Simulation summary

Formula, Space group, System, Method, Remark, Result
amorphous InGaZnO4 generated with a cooling rate of 270 K/ps, -, "O atom (bonded to 3 In and 1 Ga; 3.02 Å from the defect) at an O vacancy (charge +2; the missing O was bonded to 1 In, 1 Ga and 1 Zn; nearest metals Zn at 2.0 Å, In at 2.3 Å, Ga at 2.5 Å, Zn at 3.1 Å and In at 3.3 Å)", r2SCAN, "not checked against measurements; a learned potential made the glass; without the cell's charged background, about 0.2 eV higher per unit of positive charge; with the core hole its sign may differ", initial-state ΔBE(O 1s) vs. the O mean in the defect-free film 0.34 eV; initial-state ΔBE(O 1s) vs. the same atom without the defect 0.39 eV
a free-standing (110) film of 8 cation layers cut from monoclinic (P21/c) ZrO2, -, "at +1.5% biaxial strain, bare", HSE06 on r2SCAN+rVV10 geometries, this method missed its lab check; the k-mesh can miss a band edge, ionisation potential from the bulk valence band maximum averaged over the two faces 6.70 eV
"P21/c-phase ZrO2 doped with yttrium (6.25% of cations), with oxygen vacancies on 1.56% of oxygen sites for charge compensation and on another 3.12% without compensation", -, "fully relaxed Zr30Y2O61 supercell, one special quasi-random structure", HSE06 on r2SCAN+rVV10 geometries, not checked against measurements, energy referenced to the polar Pca21 structure -44.3 meV per formula unit
Cu2O(100) with 5.6×10¹⁴ cm⁻² bridging OH (copper native oxide model), -, "reaction Ru(acac)2(CO)2 → Ru(acac)2(CO)* + CO (Ru(acac)2(CO)2 = bis(acetylacetonato)dicarbonylruthenium), 1.43 nm² of surface per supercell", r2SCAN+rVV10, -, q_Bader of the reacting O atom at the transition state -1.19 e; q_Bader of the reacting Ru atom at the transition state 1.36 e; q_Bader of the reacting C atom at the transition state 1.00 e
methylated amorphous SiO2 with 2.8 Si-CH3/nm² and 1.4 OH/nm² (model of SiOCH), -, "triethylaluminium adsorbed, 1.45 nm² of surface per supercell", transition-state theory on r2SCAN+rVV10, not checked against measurements; one patch of a glass that a learned potential made; the slab may have a lower form, "E_a(molecular desorption, 250 °C) in the Arrhenius rate law 1.00 eV; log10 A (s⁻¹), molecular desorption, 250 °C 19.2; common logarithm of k_des in s⁻¹ for the molecularly adsorbed species leaving intact at 150 °C 7.3; common logarithm of k_des in s⁻¹ for the molecularly adsorbed species leaving intact at 250 °C 9.6; common logarithm of k_des in s⁻¹ for the molecularly adsorbed species leaving intact at 350 °C 11.1; common logarithm of k_des in s⁻¹ for the molecularly adsorbed species leaving intact at 450 °C 12.2"
am-Ga2O3, -, "O atom (bonded to 3 Ga; 3.16 Å from the defect) at an O vacancy (charge 0; the missing O was bonded to 2 Ga; nearest metals Ga at 1.3 Å, Ga at 1.6 Å, Ga at 3.0 Å, Ga at 3.5 Å and Ga at 3.7 Å)", HSE06 on r2SCAN geometries, such values missed their lab check; a learned potential made the glass; includes a lasting rearrangement of the glass, ¹⁷O quadrupole coupling constant (C_Q) 5.45 MHz
free pair of neutral iron and indium atoms, -, "lowest-lying state found, unrestricted orbitals", scalar-relativistic Hartree-Fock, unlike r2SCAN's, net number of unpaired electrons at 0.9 Å 5; net number of unpaired electrons at 1.2 Å 5; net number of unpaired electrons at 1.3 Å 7; net number of unpaired electrons at 1.4 Å 3; net number of unpaired electrons at 1.6 Å 7; net number of unpaired electrons at 1.8 Å 7
the aqueous equilibrium [NbO(OH)3(H2O)2] + C6H8O7 ⇌ [Nb(C6H6O7)(OH)3] + 3 H2O, -, "ligand, in any protonation state: citrate", ωB97M-V/SMD//B3LYP-D4 with no outer waters, "not checked against measurements, and ωB97M-V/SMD's mean absolute error on binding constants is 8.1 log units", common logarithm of the reaction equilibrium constant at 25 °C 8.1; standard reaction Gibbs energy at 25 °C -46.1 kJ/mol
gaseous Ni(PF3), -, name: (trifluorophosphine)nickel, binary-encounter-Bethe (BEB) theory on Hartree-Fock orbitals with an ωB97M-V threshold, not checked against measurements; its ionization threshold is unsure; Hartree-Fock's electronic state may differ from DFT's, "σ_ion (total, electron impact, 50 eV) 7.27 Å²; σ_ion (total, electron impact, 70 eV) 8.49 Å²; σ_ion (total, electron impact, 100 eV) 9.14 Å²; σ_ion (total, electron impact, 200 eV) 8.66 Å²; σ_ion (total, electron impact, 500 eV) 6.01 Å²; σ_ion (total, electron impact, 1000 eV) 3.93 Å²"
"nickel-doped ZrO2, monoclinic P21/c polymorph, 3.12% cation-site substitution, 1.56% of O sites vacant as compensation", -, "fully relaxed Zr31NiO63 supercell, one special quasi-random structure", HSE06 on r2SCAN+rVV10 geometries, not checked against measurements, energy referenced to the polar Pca21 structure -58.2 meV per formula unit
wurtzite-phase AlN (0001) layer between two grounded N-terminated MoN (0001) contacts, -, "8 cation planes thick, NiAs-type MoN strained to fit the film, abrupt single-domain model, at the interface that the polarization points toward", r2SCAN+rVV10, not checked against measurements; an electrode reconstructed, "vertical distance between the outermost film cations and the electrode's surface plane 1.81 Å; first-layer buckling of the electrode 0.26 Å; Bader charge summed over the near half of the electrode, per interface area -8.18 e/nm²; avg. Bader charge, outermost film N -2.34 e; largest outward offset of the film's N from its terminal cation layer -0.52 Å"
the gas-phase dissociative ionization e⁻ + IrMe(CO)3 → Ir(CO)3⁺ + CH3 + 2 e⁻, -, -, PBE0-D3(BJ)//ωB97X-D3(BJ), not checked against measurements, minimum energy thermochemically required for the reaction at 0 K 10.50 eV
MgCl2(10-14), -, "reaction Mg* + 2 Cl* + 2 PEt3(g) → Mg vacancy + MgCl2(PEt3)2(g) at a top Mg atom (originally bonded to 5 Cl), 1.56 nm² cell", ωB97M-V//r2SCAN+rVV10, not checked against measurements, overall reaction energy per removed atom 1.12 eV
gas-phase DEA reaction SeO2Cl2 + e⁻ → SeOCl2⁻ + O, -, -, PBE0-D3(BJ)//ωB97X-D3(BJ), not checked against measurements, minimum energy thermochemically required for the reaction at 0 K -0.70 eV
a-InGaZnO (In:Ga:Zn = 5:1:6), -, "O atom (neighbours Zn at 1.96 Å (which has 4 O), In at 2.02 Å (4 O), In at 2.12 Å (5 O)), defect-free, melt-quenched sample 3, broadened by 1 eV, energy scale aligned to the experimental peak of ZnO", LAK with a full core hole on r2SCAN geometries, such values missed their lab check; a learned potential made the glass, "X-ray absorption onset E_onset at the O K edge (0.25 Mb criterion) 530.94 eV; O K-edge XAS centroid (528–548 eV) 538.59 eV; E_peak (O K-edge XAS, peak 1 of 3) 532.6 eV; photon energy of O K-edge absorption peak 2 of 3 538.6 eV; E_peak (O K-edge absorption, peak 3 of 3) 540.7 eV"
"(01-12) surface of α (corundum, R-3c) Al2O3", -, "with water at a chemical potential of -1.5 eV from a free molecule's energy at 0 K, lowest termination found", r2SCAN+rVV10, this method missed its lab check, surface energy 1.71 J/m²
free pair of neutral titanium and palladium atoms, -, "Pd → Ti (at rest), vs. E_lab, classical scattering on the repulsive part of V(r), lowest state found", scalar-relativistic r2SCAN, not checked against measurements, S_n at 322 eV 523 eV Å²; S_n at 967 eV 1000 eV Å²; S_n at 3223 eV 1880 eV Å²; S_n at 9670 eV 2900 eV Å²
clean Cu(100) surface, -, "surface Cu atom (bonded to 8 Cu, and to C of the adsorbate; 0.1 Å above the adsorbate-free surface's top heavy atom) beside intact adsorbed pyridine, surface concentration Γ = 0.99 nm⁻²", r2SCAN+rVV10, -, smallest bond length d(Cu–Cu) 2.50 Å; longest Cu–Cu bond length 2.62 Å; surface–adsorbate Cu–C bond length 2.22 Å
Si2N2O, Cmc21, "vacancy of N, charge 0, spin 1/2, about C1 symmetry, nucleus: N with 3 Si at 1.71 to 1.73 Å, 1.72 Å from the atom with the most spin", r2SCAN on HSE06 geometries, "a lower, rearranged state exists; the state is in doubt; in a test radical the isotropic part was over 25% off the all-electron value", a_iso(¹⁴N) 19.4 MHz; axial part b of the ¹⁴N hyperfine interaction (A∥ = a_iso + 2b) 1.87 MHz
clean Rh(111) surface, -, "removal of one surface atom as Rh(g), periodic surface cell, 0.75 nm² in area", rev-vdW-DF2//r2SCAN+rVV10, not checked against measurements; an upper bound; its electronic state is in doubt; r2SCAN+rVV10's magnetism here may be an artefact, "ΔE_removal at the most favorable site found, with any ligands drawn from the surface 7.41 eV"
"layered hexagonal AlN doped with 33.3 cat% Gd, held flat", -, "fully relaxed Al32Gd16N48 supercell, one special quasi-random structure", LDA, not checked against measurements, ΔE relative to wurtzite 212.3 meV per formula unit
oxygen vacancy with incorporated hydrogen near the interface between amorphous Al2O3 and the amorphous InGaZn4O7 beneath it, -, distance from interface 1 into the amorphous InGaZn4O7: 2.2 Å, r2SCAN, one site in one model; the passivant doesn't stay bonded at the defect; its depth differs with its charge; this method missed its lab check, "d(O-H), q = +3 0.969 Å; harmonic O-H stretch wavenumber, charge state +3 3673 cm-1; anharmonic O-H stretch LVM frequency, charge state +3 3470 cm-1; harmonic O-D stretching-mode wavenumber in the +3 charge state 2674 cm-1; anharmonic O-deuterium stretching vibrational frequency in the +3 charge state 2566 cm-1"
bare C54-TiSi2(001) slab, -, "reaction HfCp2Cl2 → Hf(C5H5)Cl2* + C5H5* (with further changes of bonds; HfCp2Cl2 = dichlorobis(cyclopentadienyl)hafnium), 1.57 nm² of surface per supercell", r2SCAN+rVV10, this method missed its lab check on barriers; a higher saddle may lie on the way; other bonds change too; the saddle may be that of another motion; the slab has a lower form, TS energy relative to separated reactants -2.39 eV; highest energy barrier from a minimum lying on the path itself 0.02 eV
the aqueous cleavage of the Si-O bond of Si(OH)3-OGa(OH)2(H2O) (a cluster model of a silicate of Ga) by water (helped by H3PO4), -, "3 further explicit waters, etchant at 1 mol/L, associative path", LC-ωPBE-D3(BJ)/SMD//B3LYP-D4, "this method missed its lab check; includes the metal's uptake of water; the metal may hold too few waters; forms with a further bridge, which can be much lower, were left out", free energy of the Si–O bond-breaking transition state TS4 relative to the isolated reactants at 25 °C 53.3 kJ/mol; Gibbs energy ΔG of the post-reactive complex relative to the reactants at infinite separation (25 °C) -3.9 kJ/mol